We ran r2SCAN+rVV10 on Sn3Cd6Sr2 (P-62m, #189) and found that its shear modulus is 25 GPa and its Young's modulus is 63 GPa.
When layered MoLiO2 (R-3m, #166) is calculated with GGA-PBEsol, the shear modulus is 109 GPa and the Young's modulus is 273 GPa.
We ran r2SCAN+rVV10 on Sb4Se3S3 (Pmc21, #26) and found that its shear modulus is 16 GPa and its Young's modulus is 42 GPa.
When CoHoSi2 (Cmcm, #63) is calculated with r²SCAN, the shear modulus is 66 GPa and the Young's modulus is 171 GPa.
When IrNiLa (Imma, #74) is calculated with r²SCAN, the shear modulus is 42 GPa and the Young's modulus is 116 GPa.
When In27P26N (F-43m, #216) is calculated with r2SCAN+rVV10, the shear modulus is 34 GPa and the Young's modulus is 88 GPa.
We ran r²SCAN on AlLa3Se6 (Cmc21, #36) and found that its shear modulus is 21 GPa and its Young's modulus is 56 GPa.
When CuPt4NiFe2 (P4mm, #99) is calculated with r²SCAN, the shear modulus is 85 GPa and the Young's modulus is 227 GPa.
When BiGa15Ir24La8 (Cmm2, #35) is calculated with r²SCAN, the shear modulus is 86 GPa and the Young's modulus is 223 GPa.
When Sr3Ca2Bi3 (P63/mcm) is calculated with r2SCAN+rVV10, the shear modulus is 24 GPa and the Young's modulus is 58 GPa.
When TaTiSe (P4/nmm, #129) is calculated with r2SCAN+rVV10, the shear modulus is 50 GPa and the Young's modulus is 122 GPa.
When BePt2V (P4/mmm, #123) is calculated with r²SCAN, the shear modulus is 131 GPa and the Young's modulus is 329 GPa.